Simulation summary

Q: What does r²SCAN+rVV10//rev-vdW-DF2 give for the CCHCCHCH(C)O/Ru(10-15) adsorption system (remark: the same calculation in rev-vdW-DF2 missed its lab check)?
A: The formation energy (against CH4(g), H2O(g) and H2(g)) is 6.61 eV.

Task: estimate the transition-state theory on ωB97M-V//r²SCAN+rVV10 result for the reaction H2(g) + CH3* → H* + CH4(g) (exchange with a surface group; the molecule's H atom bonds to the surface group's C atom, and the rest of the molecule stays on the surface) at a surface Ga atom at the trench's edge on otherwise clean GaAs(001)-β2(2×4) (a neighbouring As bears H, 2.55 nm² cell) (remark: not checked against measurements).
Answer: log10 of the rate of crossing the barrier in s⁻¹ (from the gas at 1 Torr, per free site, 400 °C) -14.1, log10 of the rate of crossing the barrier in s⁻¹ (from the gas at 1 Torr, per free site, 550 °C) -10.8 and log10 of the rate of crossing the barrier in s⁻¹ (from the gas at 1 Torr, per free site, 700 °C) -8.5

Q: What does DFT-r2SCAN give for 3.2 Cl atoms per nm² between two CsCl-type RuAl(110) crystals (lower layer first, close-packed rows parallel) (remark: an idealized interface)?
A: The mean Bader charge of the interlayer's Cl atoms is -0.71 e, the shortest Cl-Al distance is 2.28 Å and the shortest Cl-Ru distance is 2.27 Å.

Q: What does ωB97M-V//r²SCAN+rVV10 give for the etch step *HfBr + HBr(g) → *HfBr-Br + H (on 1 O) (HBr splitting its H-Br bond; once the site has reacted with 1 HBr) on pristine monoclinic HfO2(-111) (1.31 nm² slab cell) (remark: not checked against measurements)?
A: The adsorption energy before reaction (negative if bound) is -0.65 eV.

Task: estimate the RPBE result for MnP-type NiSi with Ti substituted on Si sites at the (011) twin boundary (solute concentration at the boundary of 1 atom/0.66 nm²) (remark: not checked against measurements).
Answer: Rice-Wang change in the work of separation per solute atom (negative if embrittling) (solute at its most stable site on either fracture surface) -0.22 eV

Q: What does r²SCAN on r²SCAN+rVV10 geometries give for a surface Ir atom (bonded to 9 Ir, and to F of the adsorbate; level with the adsorbate-free surface's top heavy atom; one of 3 alike) beside reacted SF6 (split into F3S (on Ir) and 3 × F (on Ir)) on bare Ir(111) surface (areal coverage of 0.98 per square nanometer) (remark: other products may be lower)?
A: The Bader charge of Ir (ground state) is 0.30 e and the Bader charge of Ir (with the core hole, counting its charge) is 0.12 e.

Task: estimate the DFT-r2SCAN result for Cd on Si's site in 4H-SiC (P63mc) (on the hexagonal site of Si, net spin 3 μB at charge +1 and 2 μB at charge 0) (remark: such energies were too low in their lab check).
Answer: vertical emission energy if radiative (electron capture at charge +1) 2.16 eV and vertical photoionization energy (hole release from charge +1) 0.44 eV

Q: What does rev-vdW-DF2 give for the CH2CNC/Ni(111) adsorption system?
A: The net Bader charge on the adsorbate is -0.76 e, the work function change on adsorption (one adsorbate per 0.85 nm²) is -0.14 eV and the highest harmonic wavenumber of the adsorbate is 3065 cm-1.